First-principles data

ordered In₁.₅Al₀.₅Ge₀.₅Si₀.₅As₂ (space group Pmn2₁, no. 31) was studied in HSE06, where its theoretical electronic band gap equals 1.08 eV.
Within r2SCAN+rVV10, Cs₃BiTe₃ (space group C2/c, no. 15) is found to have a bulk modulus B0 of 13 GPa.
Tl2Hg3S4 (space group P-43m) was studied in r2SCAN, where its ρ equals 7.11 g cm⁻³, its energy relative to competing phases equals 343 meV/atom, its cohesive energy Ec equals 1.90 eV per atom and its N(EF) equals 0.24 per eV per atom.
ordered InAs₀.₂₅P₀.₇₅ (space group P4̄3m, no. 215) was studied in strained cells' levels (r2SCAN, without spin-orbit coupling), where its hole deformation potential equals 1.9 eV.
Within r2SCAN+rVV10, hexagonal ZnIn₂S₄ (space group P3̄m1, no. 164) is found to have a bulk modulus B0 of 39 GPa.
Sr5As2O2 (space group Ima2) was studied in r2SCANh (remark: without LO-TO splitting), where its highest-frequency Γ mode without LO–TO splitting equals 421 cm^-1.
Within r2SCAN, the (30-2) surface of BeAl4Te7 (space group P21) is found to have an E_surf of 0.36 J/m^2.
MgP₄ (space group P2₁/c, no. 14) was studied in r2SCAN, where its formation energy equals -0.40 eV per atom.
BaSeO₃ (space group R3c, no. 161) was studied in r2SCAN, where its theoretical electronic band gap equals 4.03 eV.
Within r2SCAN, SrCu₄Sn₂(101) (space group I4/mcm, no. 140) is found to have a vacuum work function of 3.86 eV.
CePd₆O₈ (space group Pm3̄, no. 200) was studied in r2SCAN, where its bulk modulus B0 equals 173 GPa.
ScSiTe (space group P4/nmm, no. 129) was studied in r2SCAN+D4, where its mean atomic volume equals 21.2 A^3/atom.
YAlTeO₆ (space group P3̄1c, no. 163) was studied in r2SCAN, where its bulk modulus B0 equals 166 GPa.
ordered Hg₀.₅Cd₀.₅Sb₀.₅P₁.₅ (space group P4₁, no. 76) was studied in r2SCAN, where its ρ equals 5.60 g cm⁻³, its energy relative to competing phases equals 100 meV/atom and its cohesive energy Ec equals 2.38 eV per atom.
Ta₈MoGa₂Ge(010) (space group Cccm, no. 66) was studied in r2SCAN, where its E_surf equals 2.10 J/m^2.
Within r2SCAN, Zn₇InCrSn₃ON₁₁(120) (space group Pmn2₁, no. 31) (treated as non-magnetic) is found to have an E_surf of 1.26 J/m^2.
GdScO3 (space group Pnma) was studied in r2SCAN, where its bulk modulus B0 equals 177 GPa.
Within the Bethe-Salpeter equation (on r2SCAN's bands), zircon-type ScVO₄ (space group I4₁/amd, no. 141) is found to have an Eb^BSE (lowest singlet exciton) of 0.734 eV, an energy difference ΔE between the first non-dark singlet state and the lowest singlet state of 324 meV and an energy of the lowest singlet exciton relative to the lowest triplet of 360.3 meV.
Within Boltzmann equation in r2SCAN+U, Mg₂FeF₆ (space group P4₂/mnm, no. 136) (temperature: 300) (remark: without scattering by spins) is found to have an average lattice thermal conductivity at 300 K (r2SCAN+U) of 10.4 W/(m K), a smallest principal value of the lattice thermal conductivity tensor at 300 K from the Boltzmann transport equation with r²SCAN+U of 9.94 W/(m K) and a κL,max/κL,min at 300 K from the r²SCAN+U phonon BTE of 1.12.
ZrO₂ (space group P4₂/mnm, no. 136) (temperature: 300) was studied in Boltzmann equation in PET-MAD, on a structure that the potential relaxed and DFT didn't, where its off-diagonal fraction κOD/κL at 300 K (phonon Boltzmann transport, MLFF) equals 2.20 %, its four-phonon scattering rate normalized to the total rate for heat-carrying phonons at 300 K (BTE with MLP force constants) equals 5.7 %, its κ-weighted median phonon MFP (MLIP, BTE, 300 K) equals 23.5 nm, its κL along a at 300 K (MLIP, BTE) equals 15.27 W/(m K), its κL along b at 300 K (BTE, MLIP) equals 15.27 W/(m K) and its phonon thermal conductivity along the c axis at 300 K from the BTE with an ML potential equals 21.39 W/(m K). In the lab, ZrO2 (phase not stated) shows a thermal conductivity of 2.09 W/(m K) (ceramic, 293 K, 3-10% porosity) and a thermal conductivity of 1.97 W/(m K).
LiTi₆C₅O₂ (space group R3̄m, no. 166) was studied in phonons alone in PBEsol, at 300 K, where its 300 K mean free path of conduction electrons equals 11.2 nm.
half-Heusler MnIrSn(110) was studied in r2SCAN, where its E_surf equals 1.32 J/m^2.
Within HSE06, Sr₂Pb (space group P6₃/mmc, no. 194) is found to have a theoretical electronic band gap of 0.00 eV.
K₅CaCu₅O₆ (space group C2/m, no. 12) was studied in r2SCAN+U, where its bulk modulus B0 equals 43 GPa.
Mg₂Ir₃Sb(101̄0) (space group P3̄m1, no. 164) was studied in r2SCAN, where its E_surf equals 1.56 J/m^2.
RbAsP₂O₇ (space group C2, no. 5) was studied in r2SCAN, where its ρ equals 3.08 g cm⁻³, its energy relative to competing phases equals 49 meV/atom and its cohesive energy Ec equals 4.84 eV per atom.
RbBaTiNbO₆ (space group R3m, no. 160) was studied in r2SCAN (remark: without LO-TO splitting), where its highest-frequency Γ mode without LO–TO splitting equals 825 cm^-1.
Within Boltzmann equation in r2SCAN, ScAlO₃ (space group R3m, no. 160) (temperature: 300, grain: 20) is found to have an orientation-averaged phonon thermal conductivity at 300 K from r²SCAN Boltzmann transport calculations of 21.26 W/(m K), a worst-direction phonon thermal conductivity kph at 300 K (Boltzmann transport, r2SCAN) of 18.62 W/(m K), a lattice thermal conductivity anisotropy ratio κ_max/κ_min at 300 K (BTE, r2SCAN) of 1.21, a r2SCAN BTE mode-averaged phonon linewidth normalized by frequency at 300 K of 1.50 %, a wave-like tunneling fraction of the lattice thermal conductivity at 300 K from the Boltzmann transport equation with r2SCAN of 1.00 % and a r²SCAN κl,avg at T = 300 K and grain size d = 20 nm of 7.6 W/(m K).
Within r2SCAN, ScIn₂S₄ (space group Imma, no. 74) is found to have an electrical resistivity of a square nanowire 8 nm wide at 300 K (r2SCAN) of 180.0 μΩ-cm.
Within r2SCAN+rVV10, GeMo₂O₆ (space group P4₂/mnm, no. 136) is found to have a visible light transmission (VLT) at 10 nm film thickness of 77 %, a −Re(ε)/Im(ε) at a wavelength of 633 nm of 0.00, a R at 633 nm of 18 %, a polarised reflectance contrast ΔR at 633 nm of 17 points, a mean interband contribution to Im ε between 800 and 2500 nm of 8.2 and a ⟨σ_abs⟩/V over the 700–1350 nm band for a small sphere in H₂O of 8.4 μm² per μm³.
Zn₂Ga₄O₇F (space group R3m, no. 160) was studied in r2SCAN, where its shear modulus μ equals 63 GPa and its elastic modulus equals 168 GPa.
BaBi₂O₄ (space group P1̄, no. 2) was studied in r2SCAN+rVV10 with the gap of HSE06, with independent particles, where its k_film(193 nm) equals 1.26 and its n (film, λ = 193 nm) equals 2.25.